Simulation summary

crystal & space group & system & method & remark & result \\
\hline
HfO₉Pb₃Zr₂ & Cmmm & - & LDA & doubtful: it includes the strain energy of another functional's geometry & formation energy from the elements -2.84 eV atom⁻¹ \\
CGe₂Si & P6̄m2 & - & rev-vdW-DF2 & - & mean atomic volume 20.1 Å³/atom \\
AgAlSSe & R3m & (0001) in-plane biaxial strain of +1.5% & PBE & - & mean atomic volume 24.6 Å³/atom \\
N₂TaTi & P6̄m2 & - & PET-OMAD-S (machine-learned potential) & - & mean atomic volume 10.1 Å³/atom \\
wurtzite GaP & P6₃mc & uniaxial strain ∥ [112̄0]: -0.5% & PBE & - & strain-induced change in total energy 0.210 meV/atom; uniaxial tensile stress (negative in compression) -0.658 GPa \\
Ge₂O₃ & P2₁/c & - & r2SCAN & - & conduction-band effective mass 0.88 m₀ \\
AlGa₃N₂P₂ & P3m1 & (112̄0) in-plane biaxial strain of +1% & PBEsol & - & (112̄0) out-of-plane strain -0.831 % \\
ScGaO3 & R-3 & - & PBE & - & mean atomic volume 11.0 Å³/atom \\
Cu₂GeLi₄Sb & P4̄m2 & (100) in-plane biaxial strain of +3.6% & MACE-MPA-0 (machine-learned potential) & - & strain-induced change in total energy 14.72 meV/atom; mean in-plane stress σ∥ (positive = tensile) 4.086 GPa \\
Ag7In3 & P3m1 & -2.25% biaxial strain in the (0001) plane, other dimensions held & LDA & doubtful & strain-induced change in total energy 15.04 meV/atom \\
CoPW & Pnma & (001) in-plane biaxial strain of +2.4% & PBE & - & electronic density of states near the Fermi level (within about 0.4 eV) 0.621 states/eV per atom; strain-induced change in total energy 18.53 meV/atom; mean in-plane stress σ∥ (positive = tensile) 9.811 GPa \\
D019 V3Sn & P63/mmc & at 2 GPa & r2SCAN & - & relative volume change -1.284 % \\